Crystal, Symmetry, Case, Functional, Surface energy per unit area [J/m²]
KNi2In9, P6/mmm, "(20-21) slab, spin-restricted", r²SCAN, 0.5